DFT results

Task: estimate the transition-state theory on r2SCAN+rVV10 result for the reaction N-H* + butanal → N-(butanal·H)* on AlN(0001), with NH2 on three in four of the top Al atoms and NH3 on the rest (1.00 nm² cell, gas at 10 Pa) (remark: this method missed its lab check on sticking probabilities; a lower, reacted state exists; the polar slab has an unscreened field; the product can fall back, so it assumes a further step that takes 1 s).
Answer: log10 of the net rate per site in s⁻¹, ignoring competing reactions (150 °C) -15.9, log10 of the net rate per site in s⁻¹, ignoring competing reactions (250 °C) -15.7, log10 of the net rate per site in s⁻¹, ignoring competing reactions (350 °C) -15.6 and log10 of the net rate per site in s⁻¹, ignoring competing reactions (450 °C) -15.6

Task: estimate the transition-state theory on HSE06-D3(BJ)//r2SCAN+rVV10 result for the reaction C2H2N3* + H* → triazole at a full inhibitor layer of 1,2,4-triazole (bound by triazole + OH* → C2H2N3* + H2O; 2.7 per nm²) on amorphous Al2O3 with 7.2 OH per nm² (1.11 nm² cell) (remark: r2SCAN+rVV10 missed its lab check on layers' densities and losses; one patch of a glass that a learned potential made; the slab has a lower form; with estimated vibrations).
Answer: log10 of the net rate per site in s⁻¹, ignoring competing reactions (150 °C) -17.1, log10 of the net rate per site in s⁻¹, ignoring competing reactions (250 °C) -10.9, log10 of the net rate per site in s⁻¹, ignoring competing reactions (350 °C) -6.9 and log10 of the net rate per site in s⁻¹, ignoring competing reactions (450 °C) -4.0

Task: estimate the transition-state theory on r2SCAN+rVV10 result for the reaction HfCp2Cl2 → Hf(C5H5)2Cl* + Cl* (HfCp2Cl2 = dichlorobis(cyclopentadienyl)hafnium) at a full inhibitor layer of acetic acid (bound by AcOH → C2H3O2* + ½ H2; 7.6 per nm²) on clean (0001) surface of ruthenium (at a gas pressure of 10 Pa, in a 1.57 nm² simulation cell) (remark: not checked against measurements; a surface atom is drawn up, over an unknown barrier; an inhibitor lifts off the surface, over an unknown barrier; from a constrained structure, not a true saddle; includes a rearrangement of the surface; the final products' energy is unknown; the inhibitors move aside, over an unknown barrier; with estimated vibrations).
Answer: log10 of the net rate per site in s⁻¹, ignoring competing reactions (150 °C) -48.7, log10 of the net rate per site in s⁻¹, ignoring competing reactions (250 °C) -39.8 and log10 of the net rate per site in s⁻¹, ignoring competing reactions (350 °C) -33.8

Q: What does transition-state theory on r2SCAN+rVV10 give for the reaction [S]* + Ru(EtCp)2 → EtCp* + [S]Ru(EtCp)* (Ru(EtCp)2 = bis(ethylcyclopentadienyl)ruthenium) at a full inhibitor layer of butanethiol (bound by BuSH → C4H9* + S* + ½ H2; 2.7 per nm²) on clean (110) surface of tungsten (at a gas pressure of 10 Pa, in a 1.48 nm² simulation cell) (remark: not checked against measurements; a product has no bond to the surface, and might desorb; an unconfirmed saddle; the product can fall back, so it assumes a further step that takes 1 s; the separated products may be too high; with estimated vibrations)?
A: The log10 of the net rate per site in s⁻¹, ignoring competing reactions (150 °C) is -30.8, the log10 of the net rate per site in s⁻¹, ignoring competing reactions (250 °C) is -27.8 and the log10 of the net rate per site in s⁻¹, ignoring competing reactions (350 °C) is -25.7.

Task: estimate the transition-state theory on rev-vdW-DF2//r2SCAN+rVV10 result for the reaction Mo(CO)5* + H2 → Mo(CO)4(H2)* + CO on β-Si3N4(0001) with 6.0 OH and 6.0 NH per nm², carrying the product of Mo(CO)6 → Mo(CO)5* + CO (at a gas pressure of 10 Pa, in a 1.50 nm² simulation cell) (remark: not checked against measurements; the ligand could probably leave far faster unaided; the slab has a lower form).
Answer: log10 of the net rate per site in s⁻¹, ignoring competing reactions (150 °C) -8.3, log10 of the net rate per site in s⁻¹, ignoring competing reactions (250 °C) -5.5, log10 of the net rate per site in s⁻¹, ignoring competing reactions (350 °C) -3.5 and log10 of the net rate per site in s⁻¹, ignoring competing reactions (450 °C) -2.1

Task: estimate the transition-state theory on optB88-vdW//r2SCAN+rVV10 result for the reaction Mo(NtBu)2(NMe2)* + H2 → MoH(NtBu)(NHtBu)(NMe2)* on methylated amorphous SiO2 (a model of SiOCH), with 2.8 Si-CH3 and 1.4 OH per nm², carrying the product of O-H* + Mo(NtBu)2(NMe2)2 → O-Mo(NtBu)2(NMe2)* + HNMe2 (at a gas pressure of 10 Pa, in a 1.45 nm² simulation cell) (remark: not checked against measurements; one patch of a glass that a learned potential made; the product can fall back, so it assumes a further step that takes 1 s; the reference surface relaxed to a lower form; the slab may have a lower form; with estimated vibrations).
Answer: log10 of the net rate per site in s⁻¹, ignoring competing reactions (150 °C) -15.6, log10 of the net rate per site in s⁻¹, ignoring competing reactions (250 °C) -12.5, log10 of the net rate per site in s⁻¹, ignoring competing reactions (350 °C) -12.2 and log10 of the net rate per site in s⁻¹, ignoring competing reactions (450 °C) -12.1

Q: What does transition-state theory on optB88-vdW//r2SCAN+rVV10 give for the reaction HfCl4 → HfCl3* + Cl* on amorphous Ta2O5 with 4.7×10¹⁴ OH/cm² (at a gas pressure of 10 Pa, in a 1.27 nm² simulation cell) (remark: r2SCAN+rVV10 missed its lab check on sticking probabilities; an unconfirmed saddle; one patch of a glass that a learned potential made; the product can fall back, so it assumes a further step that takes 1 s; the slab has a lower form; with estimated vibrations)?
A: The log10 of the net rate per site in s⁻¹, ignoring competing reactions (150 °C) is -2.8, the log10 of the net rate per site in s⁻¹, ignoring competing reactions (250 °C) is -2.4, the log10 of the net rate per site in s⁻¹, ignoring competing reactions (350 °C) is -2.2 and the log10 of the net rate per site in s⁻¹, ignoring competing reactions (450 °C) is -2.3.

Q: What does transition-state theory on HSE06-D3(BJ)//r2SCAN+rVV10 give for the reaction Hf(NMe2)4 → HfC8H24N4(H)* (in which the surface's O-H bond parts, with what it took from the surface in brackets; Hf(NMe2)4 = tetrakis(dimethylamido)hafnium) at a full inhibitor layer of hexafluoroacetylacetone (enol) (bound by Hhfac + OH* → C5HO2F6* + H2O; 2.5 per nm²) on amorphous HfO2 with 6.7×10¹⁴ OH/cm² (at a gas pressure of 10 Pa, in a 1.19 nm² simulation cell) (remark: not checked against measurements; an unconfirmed saddle; one patch of a glass that a learned potential made; other bonds change too; the product can fall back, so it assumes a further step that takes 1 s; with estimated vibrations)?
A: The log10 of the net rate per site in s⁻¹, ignoring competing reactions (150 °C) is -22.8, the log10 of the net rate per site in s⁻¹, ignoring competing reactions (250 °C) is -22.4 and the log10 of the net rate per site in s⁻¹, ignoring competing reactions (350 °C) is -22.2.

Task: estimate the transition-state theory on r2SCAN+rVV10 result for the reaction O-H* + SiHCl3 → O-SiHCl2* + HCl on amorphous Si2N2O slab bearing NH2 (1.7 nm⁻²), OH (3.4 nm⁻²) and NH (3.4 nm⁻²) (at a gas pressure of 10 Pa, in a 1.18 nm² simulation cell) (remark: this method missed its lab check on sticking probabilities; includes a surface proton's move; its edge-sharing tetrahedra may be unusually reactive; one patch of a glass that a learned potential made; the adsorbed by-product has given its proton to another atom; the slab has a lower form).
Answer: log10 of the net rate per site in s⁻¹, ignoring competing reactions (150 °C) 1.2, log10 of the net rate per site in s⁻¹, ignoring competing reactions (250 °C) 0.6, log10 of the net rate per site in s⁻¹, ignoring competing reactions (350 °C) 0.3 and log10 of the net rate per site in s⁻¹, ignoring competing reactions (450 °C) 0.0

Q: What does transition-state theory on ωB97M-V//r2SCAN+rVV10 give for the reaction [C4H10O3P]H* + HfCl4 → [C4H10O3P]HfCl3* + HCl at a full inhibitor layer of butylphosphonic acid (bound by BuPO3H2 + OH* → PC4H10O3* + H2O; 4.5 per nm²) on hydroxylated ZrO2(-111) in the monoclinic phase, with 4.5 bridging OH/nm² (at a gas pressure of 10 Pa, in a 1.33 nm² simulation cell) (remark: not checked against measurements; a chelated product may be lower; an unconfirmed saddle; the reference layer relaxed to a lower form; with estimated vibrations)?
A: The log10 of the net rate per site in s⁻¹, ignoring competing reactions (150 °C) is -6.5, the log10 of the net rate per site in s⁻¹, ignoring competing reactions (250 °C) is -2.8 and the log10 of the net rate per site in s⁻¹, ignoring competing reactions (350 °C) is -0.7.

Q: What does transition-state theory on r2SCAN+rVV10 give for the reaction Ru(EtCp)(dmpd) → Ru(EtCp)* + dmpd* (Ru(EtCp)(dmpd) = (2,4-dimethylpentadienyl)(ethylcyclopentadienyl)ruthenium) at a full inhibitor layer of 3-hexyne (bound by hexyne → C6H9* + ½ H2; 2.8 per nm²) on bare TiN(100) (1.78 nm² cell, gas at 10 Pa) (remark: not checked against measurements; from a constrained structure, not a true saddle; the final products' energy is unknown; with estimated vibrations)?
A: The log10 of the net rate per site in s⁻¹, ignoring competing reactions (150 °C) is -54.4, the log10 of the net rate per site in s⁻¹, ignoring competing reactions (250 °C) is -44.3 and the log10 of the net rate per site in s⁻¹, ignoring competing reactions (350 °C) is -37.4.

Q: What does transition-state theory on ωB97M-V//r2SCAN+rVV10 give for the reaction Si-H* + HfCp(OMe)3 → Si-Hf(C5H5)(OMe)2* + MeOH (HfCp(OMe)3 = (cyclopentadienyl)trimethoxohafnium) on H-capped silicon (100)-(2×1) surface, one H on each atom of the dimers (at a gas pressure of 10 Pa, in a 1.18 nm² simulation cell) (remark: r2SCAN+rVV10 missed its lab check on sticking probabilities; with estimated vibrations)?
A: The log10 of the net rate per site in s⁻¹, ignoring competing reactions (150 °C) is -12.3, the log10 of the net rate per site in s⁻¹, ignoring competing reactions (250 °C) is -10.7, the log10 of the net rate per site in s⁻¹, ignoring competing reactions (350 °C) is -9.6 and the log10 of the net rate per site in s⁻¹, ignoring competing reactions (450 °C) is -8.8.

Q: What does transition-state theory on optB88-vdW//r2SCAN+rVV10 give for the reaction C3H9OSi* + H2O → C3H10OSi + OH* at a full inhibitor layer of (dimethylamino)trimethylsilane (bound by SiMe3(NMe2) + H* → SiC3H9* + C2H7N; 2.7 per nm²) on amorphous MoO3 with 4.1 OH/nm² (model of the native oxide on Mo) (at a gas pressure of 10 Pa, in a 1.46 nm² simulation cell) (remark: r2SCAN+rVV10 missed its lab check on layers' densities and losses; a higher saddle may lie on the way; one patch of a glass that a learned potential made; the loss may only thin the layer)?
A: The log10 of the net rate per site in s⁻¹, ignoring competing reactions (150 °C) is -2.2, the log10 of the net rate per site in s⁻¹, ignoring competing reactions (250 °C) is -0.7, the log10 of the net rate per site in s⁻¹, ignoring competing reactions (350 °C) is -0.3 and the log10 of the net rate per site in s⁻¹, ignoring competing reactions (450 °C) is -0.1.

Q: What does transition-state theory on rev-vdW-DF2//r2SCAN+rVV10 give for the reaction [CH3O3S]* + MoCl5 → Cl* + [CH3O3S]MoCl4* at a full inhibitor layer of methanesulfonic acid (bound by MeSO3H → CH3SO3* + ½ H2; 5.9 per nm²) on clean (110) surface of molybdenum (at a gas pressure of 10 Pa, in a 1.54 nm² simulation cell) (remark: not checked against measurements; each molecule is taken to wait as the bound ion; from a constrained structure, not a true saddle; includes a rearrangement of the surface; the adsorbed precursor is ionized, so this holds only at about one per cell; the product can fall back, so it assumes a further step that takes 1 s; the top may be a constrained point on the way into the layer; with estimated vibrations)?
A: The log10 of the net rate per site in s⁻¹, ignoring competing reactions (250 °C) is -16.0, the log10 of the net rate per site in s⁻¹, ignoring competing reactions (400 °C) is -15.6 and the log10 of the net rate per site in s⁻¹, ignoring competing reactions (550 °C) is -15.4.

Q: What does transition-state theory on rev-vdW-DF2//r2SCAN+rVV10 give for the reaction HfCp(NMe2)3 → Hf(C5H5)(NMe2)2* + NMe2* (HfCp(NMe2)3 = (cyclopentadienyl)tris(dimethylamido)hafnium) at a full inhibitor layer of butylamine (bound by BuNH2 → C4H10N* + ½ H2; 6.1 per nm²) on clean (111) surface of copper (at a gas pressure of 10 Pa, in a 1.48 nm² simulation cell) (remark: not checked against measurements; a surface atom is drawn up, over an unknown barrier; an inhibitor lifts off the surface, over an unknown barrier; from a constrained structure, not a true saddle; includes a rearrangement of the surface; the final products' energy is unknown; with estimated vibrations)?
A: The log10 of the net rate per site in s⁻¹, ignoring competing reactions (150 °C) is -32.6, the log10 of the net rate per site in s⁻¹, ignoring competing reactions (250 °C) is -27.4 and the log10 of the net rate per site in s⁻¹, ignoring competing reactions (350 °C) is -23.9.

Q: What does transition-state theory on optB88-vdW//r2SCAN+rVV10 give for the reaction HfCl4 → HfCl4* (between the inhibitors) at a full inhibitor layer of trimethoxy(propyl)silane (bound by Si(nPr)(OMe)3 + H* → SiC5H13O2* + CH4O; 2.0 per nm²) on amorphous TiO2 with 4.1 OH per nm² (1.46 nm² cell, gas at 10 Pa) (remark: not checked against measurements; from a constrained structure, not a true saddle; one patch of a glass that a learned potential made; the product can fall back, so it assumes a further step that takes 1 s; the top may be a constrained point on the way into the layer; with estimated vibrations)?
A: The log10 of the net rate per site in s⁻¹, ignoring competing reactions (150 °C) is 2.7, the log10 of the net rate per site in s⁻¹, ignoring competing reactions (250 °C) is 2.8 and the log10 of the net rate per site in s⁻¹, ignoring competing reactions (350 °C) is 0.1.